Q: What does r2SCAN+rVV10 give for C2H8AgN2O4Re (P-1)?
A: The mdh* is 3.2 m_0, the 300 K effective density of valence-band states NV is 1.4e+20 per cm³ and the valence-band separation Ev1 − Ev2 is 0.65 eV.

Task: estimate the r2SCAN+rVV10 result for TlPaOBr4 (C2/m).
Answer: mdh* 3.7 m_0, 300 K effective density of valence-band states NV 1.8e+20 per cm³ and valence-band separation Ev1 − Ev2 0.21 eV

Q: What does r2SCAN+rVV10 give for CdICl2 (P-1)?
A: The mdh* is 2.8 m_0, the 300 K effective density of valence-band states NV is 1.1e+20 per cm³ and the valence-band separation Ev1 − Ev2 is 0.59 eV.

Task: estimate the r2SCAN+rVV10 result for C6H10CdN4O8S2 (P21/c).
Answer: mdh* 7.3 m_0, 300 K effective density of valence-band states NV 5e+20 per cm³ and valence-band separation Ev1 − Ev2 0.00 eV

Q: What does r2SCAN+rVV10 give for C6H18Cl4MnN2 (P21/c)?
A: The mdh* is 9.5 m_0, the 300 K effective density of valence-band states NV is 7.4e+20 per cm³ and the energy separation to the next valence band of the same spin is 0.29 eV.

Q: What does r2SCAN+rVV10 give for ScInTe3 (Cmc21)?
A: The mdh* is 0.63 m_0, the 300 K effective density of valence-band states NV is 1.2e+19 per cm³ and the valence-band separation Ev1 − Ev2 is 0.01 eV.

Task: estimate the r2SCAN+rVV10 result for HgC4N2H4Br2 (C2/m).
Answer: mdh* 3.1 m_0, 300 K effective density of valence-band states NV 1.4e+20 per cm³ and valence-band separation Ev1 − Ev2 0.25 eV

Task: estimate the r2SCAN+rVV10 result for YAlSe3 (Cm).
Answer: mdh* 2.1 m_0, 300 K effective density of valence-band states NV 7.8e+19 per cm³ and valence-band separation Ev1 − Ev2 0.16 eV